Calculated properties

Co(CH3C(O)CHC(CH2)O)(acac) adsorbed on Si-terminated CoSi2(111), acac: acetylacetonate
functional: rev-vdW-DF2
shortest adsorbate-to-substrate Co–Si bond distance: 2.25 angstrom
shortest bond from adsorbate Co to surface Co: 2.43 angstrom
shortest adsorbate-to-substrate C–Si bond distance: 2.00 angstrom
shortest adsorbate-to-substrate O–Si bond distance: 1.77 angstrom
shortest adsorbate-to-substrate O–Co bond distance: 2.07 angstrom
length of the longest C-C bond within the adsorbed species: 1.51 angstrom

silicon–nitrogen bond rupture by H2O in a cluster model of polysilazane or hydrogen-rich nitride, SiH2(NH2)-NHSiH3, with assistance from H3PO4(aq), 3 further explicit waters, etchant at 1 mol/L, associative path
functional: ωB97M-V/SMD//B3LYP-D4
remark: this method missed its lab check; probably overstates the barrier, as another protonated group would leave first; ωB97M-V's Si-N barriers are far below those from measured etch rates
gas-phase electronic term ΔE‡_gas of the Gibbs energy of activation at 25 °C: 66.0 kJ/mol
continuum solvation contribution to ΔG‡ at 25 °C: -25.8 kJ/mol
ΔZPE term of the free-energy barrier ΔG‡ at 25 °C: -8.4 kJ/mol
thermal enthalpy contribution to ΔG‡ at 25 °C: -3.4 kJ/mol
contribution of the entropy of activation to ΔG‡ at 25 °C (−TΔS‡): 5.9 kJ/mol